[an optimally tuned hybrid (PBE-based)] Be1 O1 [P4_2/mnm, tetragonal]: calculated energy difference ΔE_g between the smallest direct and fundamental band gaps using the optimally tuned (OT) hybrid = 0.04 eV, tuned amount of Fock exchange in the short range = 36.9 %, Wannier spread Ω of the orbital used for tuning = 0.82 Å²
[an optimally tuned hybrid (PBE-based, with a spin-orbit correction)] ordered InAs0.25P0.75 [P6_3mc, hexagonal]: calculated energy difference ΔE_g between the smallest direct and fundamental band gaps using the optimally tuned (OT) hybrid = 0.00 eV
[an optimally tuned hybrid (PBE-based)] CaBeO2 [I-42d]: calculated energy difference ΔE_g between the smallest direct and fundamental band gaps using the optimally tuned (OT) hybrid = 0.00 eV, tuned amount of Fock exchange in the short range = 31.1 %, Wannier spread Ω of the orbital used for tuning = 1.08 Å²
[an optimally tuned hybrid (PBE-based, with a spin-orbit correction)] ordered Cs2Hg0.5Cd0.5Sn [P4_2/m, tetragonal]: calculated energy difference ΔE_g between the smallest direct and fundamental band gaps using the optimally tuned (OT) hybrid = 0.00 eV
[an optimally tuned hybrid (PBE-based, with a spin-orbit correction)] zinc-blende BeSe [F-43m]: calculated energy difference ΔE_g between the smallest direct and fundamental band gaps using the optimally tuned (OT) hybrid = 2.07 eV
[an optimally tuned hybrid (PBE-based, with a spin-orbit correction)] spinel ZnSc2O4: calculated energy difference ΔE_g between the smallest direct and fundamental band gaps using the optimally tuned (OT) hybrid = 0.00 eV
[an optimally tuned hybrid (PBE-based, with a spin-orbit correction)] Hf1 O4 Sn1 [Cmmm, orthorhombic]: calculated energy difference ΔE_g between the smallest direct and fundamental band gaps using the optimally tuned (OT) hybrid = 0.00 eV
[an optimally tuned hybrid (PBE-based, with a spin-orbit correction)] cubic Y2O3: calculated energy difference ΔE_g between the smallest direct and fundamental band gaps using the optimally tuned (OT) hybrid = 0.02 eV
[an optimally tuned hybrid (PBE-based, with a spin-orbit correction)] monazite-type YPO4: calculated energy difference ΔE_g between the smallest direct and fundamental band gaps using the optimally tuned (OT) hybrid = 0.01 eV
[an optimally tuned hybrid (PBE-based)] wurtzite BP: calculated energy difference ΔE_g between the smallest direct and fundamental band gaps using the optimally tuned (OT) hybrid = 1.88 eV, tuned amount of Fock exchange in the short range = 22.5 %, Wannier spread Ω of the orbital used for tuning = 2.80 Å²
[an optimally tuned hybrid (PBE-based, with a spin-orbit correction)] Li1 Rh1 Sn1 Zr1 [F-43m, cubic]: calculated energy difference ΔE_g between the smallest direct and fundamental band gaps using the optimally tuned (OT) hybrid = 0.54 eV
[an optimally tuned hybrid (PBE-based, with a spin-orbit correction)] chalcopyrite In0.5Ga0.5P [I-42d, tetragonal]: calculated energy difference ΔE_g between the smallest direct and fundamental band gaps using the optimally tuned (OT) hybrid = 0.00 eV